Computed values

When intermetallic CaZnAl (space group Imm2) is calculated with r2SCAN meta-GGA, the ε″ (interband, 0.5 eV) is 22, the ε″ (interband, 0.75 eV) is 41, the ε″ (interband, 1 eV) is 35, the ε″ (interband, 1.25 eV) is 29, the ε″ (interband, 1.5 eV) is 26 and the ε″ (interband, 2 eV) is 24.
We ran r2SCAN meta-GGA on magnesium silicide (Mg5Si3) (space group I4/mcm) and found that its per-atom electron population of the occupied Si(3p) states is 4.1 and its barycentre of the filled part of the Si 3p band referenced to the Fermi energy is -2.90 eV.
We ran r2SCAN meta-GGA on Ac1 Li1 O1 S1 (space group P4/nmm) and found that its modulus of the sulfur nuclear quadrupole coupling e²Qq/h is 1.48 MHz and its highest NQR transition frequency for S is 0.741 MHz.
When BaSrPd4Sn2 (space group P-6m2) is calculated with r2SCAN meta-GGA, the free-carrier plasma frequency is 5.54 eV, the rms electron group velocity at E_F is 7.42 ×10⁵ m/s, the ρ_0λ product is 13.0 ×10⁻¹⁶ Ω m², the lowest plasma frequency ω_p is 1.49 eV, the Drude plasma energy (maximum over directions) is 6.70 eV and the resistivity scaling figure of merit ρλ for the best axis is 9.02 ×10⁻¹⁶ Ω m².
When Rb3Tl3CrBr8 (space group C2/m) is calculated with r2SCAN+U+rVV10, the local magnetic moment on Cr is 3.62 μ_B.
When rubidium technetium chloride (Rb2TcCl6) (space group I4/mmm) is calculated with HSE06 hybrid DFT, the calculated lowest direct bandgap is 3.30 eV.
We ran r2SCAN meta-GGA on intermetallic LaYSc6 (space group P-6m2) and found that its shortest Sc–Sc distance is 3.31 angstrom, its Y–Sc nearest-neighbor distance is 3.39 angstrom and its La–Sc nearest-neighbor distance is 3.40 angstrom.
We ran r2SCAN meta-GGA on SrPdZn2In (space group Imm2) and found that its Sr 4d projected DOS at the Fermi level (states/eV per Sr atom) is 0.73, its Pd 4d projected DOS at the Fermi level (states/eV per Pd atom) is 0.20, its Zn 3d projected DOS at the Fermi level (states/eV per Zn atom) is 0.009, its In 5s projected DOS at the Fermi level (states/eV per In atom) is 0.057 and its In 5p projected DOS at the Fermi level (states/eV per In atom) is 0.77.